1. gas-phase ion-pair formation e⁻ + Te(NMe2)(OH) → Te(OH)⁻ + NMe2⁺ + e⁻: r2SCAN-D4//ωB97X-D3(BJ) (remark: not checked against measurements; a ground state's spin is unsure; the ion is taken intact, though it has a lower isomer) thermochemical threshold energy at 0 K 8.65 eV
2. O vacancy with two H inside, in amorphous InGaO (cation ratio In:Ga = 1:1), average over sites: HISS (remark: a learned potential made the glass; not checked against measurements) transition level below conduction band (+2/0) -0.07 eV, transition level below conduction band (+2/0, after any downhill hop at each charge) -0.04 eV
3. clean CoSi2(111) surface with Si–Co–Si trilayer termination, surface Si atom (bonded to 3 Co and Si, and to F of the adsorbate; level with the adsorbate-free surface's top heavy atom) beside reacted MoF6 (split into F4Mo (on Co and Si) and 2 × F (on Si)), at a coverage of 0.91/nm²: RPBE ΔSCF on r2SCAN+rVV10 geometries (remark: its lab check passed, but had no case like this; other products may be lower) core-level Si 2p3/2 binding energy (from the Fermi level, calibrated to one measured line) 100.01 eV, core-level Si 2p3/2 binding-energy shift (relative to the substrate's own line) 0.52 eV
4. monoclinic HfO2 in P2_1/c, molybdenum at an interstitial site (Mo_i), charge +1, spin 1/2, about C1 symmetry, nucleus: Mo with 6 O at 2.10 to 2.23 Å and 3 Hf at 2.58 to 2.70 Å, part of the defect and with the most spin: r2SCAN on HSE06 geometries net spin on the atom (in its Voronoi cell) 0.775 electrons
5. a-InGaZnO4 at a low density of 5.24 g/cm³, O atom (bonded to 1 In and 2 Ga; 3.58 Å from the defect) at an O vacancy (charge 0; the missing O was bonded to 2 Ga and 1 Zn; nearest metals Ga at 1.7 Å, Ga at 1.8 Å, Zn at 1.9 Å, Zn at 2.9 Å and Zn at 3.6 Å): HSE06 on r2SCAN geometries (remark: such values missed their lab check; a learned potential made the glass) quadrupole coupling C_Q of ¹⁷O 6.51 MHz
6. transition state 1 of the Si(CH3)3-NHSiH3 + HF2⁻ reaction in water (Si–N scission, cluster model of SiCN), 3 further explicit waters, etchant at 1 mol/L, associative path; at this point: Si-F forms: B3LYP-D4/C-PCM Si-N distance (bond to the leaving group) 1.912 Å, magnitude of the imaginary frequency 83 cm-1, Si-F distance (forming bond) 2.572 Å, angle between the forming bond and the bond to the leaving group 171 degrees
7. Si(110) with a monolayer of H (one on each outermost Si atom), etch step (*Si)(*SiH)SiF2 + HCl(g) → (*Si)SiClF2 + *SiH2 (HCl breaking the Si-Si chain bond; once the site has reacted with 1 HF), cell area 1.25 nm²: r2SCAN+rVV10 change in the cell's outward dipole (at the transition state, from the surface before the step) -0.32 e Å, Hirshfeld charge of the reacting Cl atom (at the transition state) -0.17 e, Hirshfeld charge of the reacting H atom (at the transition state) -0.01 e, change in the cell's outward dipole (with the products adsorbed, from the surface before the step) -0.16 e Å
8. Rb–Re pair (neutral atoms, isolated), lowest-energy electronic solution found, classical scattering integral over the repulsive part of the pair potential, Rb impact on Re at rest, energy as E_lab: scalar-relativistic r2SCAN (remark: not checked against measurements) nuclear stopping cross section (at 146 eV) 318 eV Å², nuclear stopping cross section (at 438 eV) 614 eV Å², nuclear stopping cross section (at 1459 eV) 1160 eV Å², nuclear stopping cross section (at 4377 eV) 1920 eV Å²